Computed values

Crystal, Space group, Case, Method, Remark, Result
gaseous ZrCl3(NSi2H6), -, NSi2H6: disilylamido, PBE0-D3(BJ), -, shortest Zr–Cl bond distance between the central atom and a ligand 2.331 Å; longest Zr–Cl distance from central atom to ligand 2.343 Å; d_Zr-N (central atom-ligand bond) 2.004 Å; IAO partial charge of the central Zr atom 1.31 e; Bader charge of the central Zr atom 2.39 e
the reaction Ti(NH)I4* → TiI4* + NH* on N/Ti-terminated TiN(100), -, -, RPBE//rev-vdW-DF2, "this method puts whole depositions too far uphill; an adsorbed state has a lower form, perhaps behind a barrier", ΔE_rxn (species adsorbed separately) 1.47 eV
F atom loss from gaseous TaF₅(PH₃) to form TaF₄(PH₃), -, -, B2GP-PLYP-D3(BJ)//ωB97X-D3(BJ), not checked against measurements, "bond strength (BDE, 0 K) 6.22 eV"
CH₃I* dissociation to CH₃* + I* at the (321) surface of molybdenum, -, -, r2SCAN+rVV10//rev-vdW-DF2, not checked against measurements, ΔE_rxn (species adsorbed separately) -2.67 eV
TiRh₃, "Pm-3m, #221", after r2SCAN structural relaxation, PBEsol, -, ballistic conductance per unit area across the (001) plane 1.09 ×10¹⁵ S/m²; ballistic conductance per unit area across the (110) plane 1.07 ×10¹⁵ S/m²; ballistic conductance per unit area across the (111) plane 1.08 ×10¹⁵ S/m²
"gallium zinc oxide (amorphous, 1 Ga per 1 Zn)", -, metal atom (of those within 4 Å) whose 1s level changes most at an O vacancy (charge +2), r2SCAN ΔSCF, not checked against measurements; a learned potential made the glass; some sites include a lasting rearrangement of the glass, 1-standard-deviation spread of the Zn 2p XPS chemical shift over the 6 sites at which that atom is zinc 0.46 eV
indium(III) antimonide, -, "P-on-In substitution, atoms exchanged with reservoirs of the pure elements", rev-vdW-DF2 with HSE06 band edges, an unsure finite-size correction; a lower state may be missing; not checked against measurements, formation energy with the Fermi level at midgap 1.48 eV; ground-state defect charge for E_F − E_V = E_g/2 1 e
a-Al₂O₃ (7.2 F/nm²), -, "Cl atom (in Cl3Hf; bonded to Hf; Cl-Hf 2.33 Å) of reacted HfCl4 (split into Cl3Hf (on F and O) and Cl (on Al)), 0.90 nm⁻² coverage", r2SCAN on r2SCAN+rVV10 geometries, "one small patch, and a learned potential made the glass; the surface is metastable, as it has a lower form; other products may be lower", Bader charge on Cl in the ground state -0.60 e; Bader charge of Cl with the core hole (hole charge included) 0.08 e; adsorbate's uptake of Bader electrons in response to core ionisation (overstates the charge transfer) 0.14
single F-for-O substitution in an amorphous oxide with cation composition In:Ga:Zn = 3:2:1, -, "oxygen site, original nearest neighbors: Ga 1.84 Å, In 2.08 Å, In 2.11 Å", HSE06, a learned potential made the glass; not checked against measurements; one site in one model, "O-vacancy filling reaction energy vs. ½F₂ (q_empty = 0, q_filled = +1, E_F at CBM, favorable below zero) -4.56 eV; O-vacancy filling reaction energy vs. ½F₂ (q_empty = +2, q_filled = +1, E_F at CBM, favorable below zero) -3.93 eV"
YZnSn, "P6₃/mmc, #194", after r2SCAN structural relaxation, LAK, -, ballistic conductance per unit area across the (0001) plane 0.0938 ×10¹⁵ S/m²; ballistic conductance per unit area across the (10-10) plane 0.161 ×10¹⁵ S/m²; ballistic conductance per unit area across the (11-20) plane 0.161 ×10¹⁵ S/m²; ballistic conductance per unit area across the (10-11) plane 0.161 ×10¹⁵ S/m²
Ta2N, P-3m1, "randomly placed S atoms on N sites, 3.0 per 100 lattice sites, or 9% of the N sites", r2SCAN on PBEsol geometries, -, DOS at E_F 0.39 states/(eV atom)
H-atom loss from the weakly bound gas-phase complex HOF⁻ to give OF⁻, -, -, ωB97M-V//ωB97X-D3(BJ), not checked against measurements, fragmentation energy at 0 K 4.71 eV
"ZrO₂ (polar orthorhombic, No. 29) doped with Sc and Nb on 12.5% and 12.5% of the cation sites respectively", -, "σ = 0, one Zr₂₄Sc₄Nb₄O₆₄ SQS supercell, coherent polarization reversal with polar/spacer layer exchange", PBEsol, not checked against measurements, energy difference between the reversed and initial states at fixed dopant positions 2.8 meV per formula unit; spontaneous polarization P_s (half the switched charge along c) 55.1 μC/cm²
"ClF3 adsorbed on bare CoSi2(111), ending in a Si-Co-Si trilayer", -, "coverage 0.91 per nm², reacted: split into Cl (on Si) and 3 × F (on Si), 3 Cl-F bonds opened", r2SCAN+rVV10, "distant slab atoms move, so it may depend on the cell's size", shortest Cl-Si bond length between adsorbate and surface 2.06 Å; shortest F-Si bond length between adsorbate and surface 1.60 Å
low-density amorphous structure of InGaZnO₄ at 4.75 grams per cubic centimetre, -, "O atom (bonded to 2 In and 2 Zn; 2.53 Å from the defect) at an O vacancy holding two H (charge +2; as one H on metal and a hydroxyl; the missing O was bonded to 2 In and 1 Ga; nearest metals Ga at 1.7 Å, In at 2.0 Å, In at 2.4 Å, Ga at 3.3 Å and Zn at 3.8 Å)", LAK on r2SCAN geometries, such values missed their lab check; a learned potential made the glass, ¹⁷O QCC (C_Q) 3.40 MHz
reaction cyclo[C(C(C)2)CHCHC(CH2)CHCH]* → cyclo[C(CC)CHCHC(CH2)CHCH]* + C* on Ru(0001), -, -, harmonic transition-state theory on rev-vdW-DF2, this method missed its lab check on barriers, "log10 of the rate constant of the forward reaction in s⁻¹ at 200 °C 2.7; log10 of the rate constant of the forward reaction in s⁻¹ at 300 °C 4.6; log10 of the rate constant of the forward reaction in s⁻¹ at 400 °C 5.9; log10 of the reverse rate constant in s⁻¹ at 300 °C, per site at unit coverages 3.4"
wurtzite AlN, P63mc, Pb on Al's site, HSE06, a charge may not be stable; this method missed its lab check on levels, "zero-phonon line for hole capture in charge state 0 3.48 eV; Franck–Condon relaxation energy on hole trapping by the 0 charge state 0.89 eV; ⟨ħω⟩ (h⁺ capture, initial q = 0) 75 meV; lower bound to the Huang-Rhys S factor for hole capture at a centre in charge state 0 12.0; classical barrier ΔE_b for non-radiative hole capture in the 0 charge state 1.87 eV; peak emission energy E_em for hole capture at charge 0 (if radiative) 2.58 eV"
cubic indium sesquioxide, -, "Fe-on-In substitution, charge 0, spin 5/2, on the In site with 6 O at a mean 2.19 Å, about C2 symmetry, nucleus: In with 6 O at 2.12 to 2.24 Å, 3.35 Å from the atom with the most spin, mean of 2 alike", DD-PBE0 on HSE06 geometries, "the sign means little, as η is near 1", e²Qq/h of ¹¹⁵In -104 MHz
the reaction CH3CH2CH2CH3* → CH3CH2CH2CH2* + H* on Si-terminated C54-TiSi2(111), -, -, RPBE//rev-vdW-DF2, -, E_TS relative to the gas-phase reactant 1.98 eV
isolated neutral Xe–Hg diatomic system, -, "collision: head-on, energy: CM frame, electronic state: lowest found", scalar-relativistic r2SCAN, not checked against measurements, turning-point distance for a collision energy of 1 eV 2.702 Å; turning-point distance for a collision energy of 3 eV 2.339 Å; turning-point distance for a collision energy of 10 eV 1.952 Å; turning-point distance for a collision energy of 30 eV 1.630 Å; turning-point distance for a collision energy of 100 eV 1.309 Å; turning-point distance for a collision energy of 300 eV 1.048 Å
"HNEtMe adsorbed on hydroxylated monoclinic ZrO2(-111), with 4.5 bridging OH per nm²", -, "undissociated, 0.75 molecules/nm²", ωB97M-V//r2SCAN+rVV10, not checked against measurements, binding energy to the surface (negative if bound) -1.44 eV
germanium, -, "complex of a Ge vacancy and interstitial F, spin state with total moment 0 μB for defect charge +1 and 1 μB for defect charge 0", r2SCAN + one-dimensional multiphonon theory with HSE06 coupling, "one charge would lose its carrier to a band; such values missed their lab check badly, and real capture can be far faster", "direct NMP hole capture cross section, 300 K, charge state 0 4.1e-15 cm²"
NbPtSi, Pnma, "r2SCAN structure, axes b < a < c", PBEsol, -, ballistic conductance per unit area across the (111) plane 0.382 ×10¹⁵ S/m²
copper, "Fm-3m, #225", "Ta_Cu–Cl_Cu defect pair, supercell with 108 lattice sites", r2SCAN, "not checked against measurements; the interaction reaches far, so further shells and periodic images may matter; only an order of magnitude, with no vibrational entropy", "log₁₀ K_pair at 100 °C (dilute-limit equilibrium ratio of pair concentration to the product of isolated-solute concentrations, all per host atom) 2.8; log₁₀ K_pair at 400 °C (dilute-limit equilibrium ratio of pair concentration to the product of isolated-solute concentrations, all per host atom) 2.3"
rutile germanium oxide, -, "Cu-on-Ge substitution, charge -1, spin 1, about D2h symmetry, nucleus: Cu with 6 O at 1.94 to 1.96 Å, part of the defect and with the most spin", PBEsol on HSE06 geometries, "transition-metal guests' couplings missed their lab check; much of the isotropic part may be the PAW potential's error; the orbital term is left out, and may be large", ⁶³Cu isotropic hyperfine constant -169 MHz
the coincidence interface of B20 CoSi(001) with N-terminated TiN(111), -, "matched at 6:15 surface cells, rotated by 0°, TiN strained by 1.5% and -2.4%", RPBE, not checked against measurements; an idealized interface; the interface was relaxed in a higher electronic state; its electronic or magnetic state is unsure, "cleavage energy within the CoSi, with the interfacial CoSi layer remaining attached 3.04 J m⁻²"
isolated neutral Zr–Sn diatomic system, -, "collision: head-on, energy: CM frame, electronic state: lowest found", scalar-relativistic Hartree-Fock, not checked against measurements, turning-point distance for a collision energy of 1 eV 2.295 Å; turning-point distance for a collision energy of 3 eV 2.128 Å; turning-point distance for a collision energy of 10 eV 1.845 Å; turning-point distance for a collision energy of 30 eV 1.549 Å; turning-point distance for a collision energy of 100 eV 1.224 Å; turning-point distance for a collision energy of 300 eV 0.947 Å
HfSe₂/In₂S₃ heterobilayer with polar α-In₂Se₃-type In₂S₃, -, "1×1 top layer, 1×1 polar bottom layer strained to fit, its intrinsic dipole pointing to HfSe₂ above its fourfold side", r2SCAN+rVV10, not checked against measurements, energy of the valence band top at the Gamma point measured from the vacuum level above -5.528 eV; projected weight of the highest-energy valence band state on layer 1 from the bottom 100 %; projected weight of the highest-energy valence band state on layer 2 from the bottom 0.00 %; vacuum-aligned CBM at M (top-side vacuum reference) -4.986 eV; share of the CBM partial charge density in layer 1 from the bottom 1 %; share of the CBM partial charge density in layer 2 from the bottom 99 %
gaseous PH, -, -, ωB97M-V//PBE0-D3(BJ), -, ground-state multiplicity 3
amorphous In-Ga-Zn oxide (In:Ga:Zn = 5:1:3), -, "O atom (bonded to 1 In, 1 Ga and 2 Zn; to 1 Ga and 2 Zn without the defect; 2.46 Å from the defect) at interstitial H (charge -1; as a hydroxyl; nearest metals Zn at 2.4 Å, Zn at 2.4 Å, In at 2.7 Å, In at 2.7 Å and Ga at 2.7 Å)", r2SCAN, "not checked against measurements; a learned potential made the glass; it may ionize in a larger cell; metals trap two of the electrons, and in HSE06 such forms are almost never as stable as charge +1; without the cell's charged background, about 0.2 eV higher per unit of positive charge; with the core hole its sign may differ", "initial-state O 1s core-level binding energy shift relative to the O average in the defect-free film 0.62 eV; O 1s BE shift (initial state only, same atom, defective minus pristine) 0.19 eV"
gas-phase dissociative electron attachment e⁻ + ZnMe(OtBu) → ZnMe⁻ + OtBu, -, -, B2GP-PLYP-D3(BJ)//ωB97X-D3(BJ), not checked against measurements, thermodynamic threshold energy at 0 K 3.14 eV
the gas-phase ligand exchange Co(acac)2 + AlH3 → CoH(acac) + AlH2(acac), -, acac: acetylacetonate, ωB97X-D3(BJ), -, new Co–H bond length in the first product 1.58 Å; first-product Mayer bond order for the newly created Co–H bond 0.98; q_Hirshfeld(Co) in product 1 0.37 e; length of the newly formed Al–O bond in the second product 1.84 Å; Mayer bond order of the new Al-O bond in the second product 1.38; Al Hirshfeld charge (product 2) 0.41 e